First-principles data

Calculations on TbCu6Al6 (Immm) with r2SCAN yield a width of the hyperbolic energy window of 0.00 eV, a chroma in the L*a*b* color space of 2, a CIE L* of 80, an a* value of -1, a CIELAB b* of 2 and a lowest plasma energy ħω_p over all polarisations of 4.91 eV.

Calculations on Fe2Zn (I4/mmm) with r2SCAN+rVV10 yield a width of the hyperbolic energy window of 0.00 eV, a chroma in the L*a*b* color space of 2, a CIE L* of 78, an a* value of 1, a CIELAB b* of 2 and a lowest plasma energy ħω_p over all polarisations of 6.56 eV.

With r2SCAN+rVV10, we obtain for AgZn5 (P-62m) a width of the hyperbolic energy window of 0.00 eV, a chroma in the L*a*b* color space of 5, a CIE L* of 87, an a* value of 0.00, a CIELAB b* of -5 and a lowest plasma energy ħω_p over all polarisations of 6.10 eV.

Calculations on Ba4ZrNb9O18 (I4/mmm) with r2SCAN yield a width of the hyperbolic energy window of 0.39 eV, a chroma in the L*a*b* color space of 14, a CIE L* of 65, an a* value of 0.00, a CIELAB b* of 14 and a lowest plasma energy ħω_p over all polarisations of 0.91 eV.